crystal  space group  method  remark  electron effective mass m* [m₀]
AcLuS3  No. 63  r2SCAN  -  0.48
LiTiRuSb  No. 216  optPBE-vdW  -  0.90
Cs2Na2Mg4SbAs3  No. 107  r²SCAN+rVV10  -  0.17
Cu2CdSiSSe3  No. 8  r2SCAN  -  0.13
ordered Cs0.5Li0.5I  No. 129  r2SCAN  doubtful: two programs disagree under PBEsol  0.45
SrO3  Aea2  vdW-DF3-opt2  -  1.32
MgSn2GeO4  No. 107  r²SCAN+rVV10  -  0.81
Mg2VO3  Immm  HSE06  -  0.37
Mg3Se2Te  No. 44  mBJ  -  0.25
AgZnAsO4  No. 82  HLE16  -  0.50
CaPbTi2O6  Pmm2  mBJ  doubtful  1.20
MgCd5HfO8  No. 71  r²SCAN+D3(BJ)  -  0.23
Ag4IClBr2  No. 82  HLE16  -  0.39
BaCa2SeO6  No. 148  PBEsol  -  0.64
Hg3Zn3Se2S2Te2  Cm  r²SCAN+D3(BJ)  -  0.06
CsGeTeS2  No. 1  LDA  doubtful  0.63
MgHg2Zn2Te5  No. 160  HLE17  -  0.09
MgHgZn2Se4  P3m1  PBEsol  -  0.06
Ca4SnN4  No. 2  r2SCAN  -  0.30
MgZnGeSiP4  No. 82  r2SCAN  -  0.49
Mg2ZnCdS4  No. 82  PBEsol+D3(BJ)  -  0.21
CsLiCdS2  No. 119  TM  -  0.27
In2Al2Te3S3  No. 8  BEEF-vdW  -  0.73
Ti3CO8  P1  HSE06  -  2.99
LiAgAl2Se4  I-4  LDA  -  0.18
KLiMg2As2  No. 99  rMGGAC  -  0.41
Rb5NaSOTe  P4mm  r2SCAN  -  0.43
SrMgS2O8  No. 164  PBEsol  -  0.52
NaAuHPS4  No. 1  WC  doubtful  1.24
AgBa2ReO6  No. 225  SCAN  -  3.82
Ca3BrCl5  No. 38  MS2  -  0.98
MgTiRhGa  No. 216  PBEsol  -  1.60